Simulation summary

## a rearranged form of bare β-Ga2O3(010), after adsorbing 10.2 H per nm², 1.37 nm² cell
r2SCAN+rVV10 results
remark: a rebuilt layer, which a real surface needn't reach; from a provisional projection
initial mean ICOHP of intact O–Ga backbonds, surface O later bonded to 1 added H: -5.88 eV
post-modification mean ICOHP of surviving back bonds to Ga at surface O bonded to 1 added H: -4.78 eV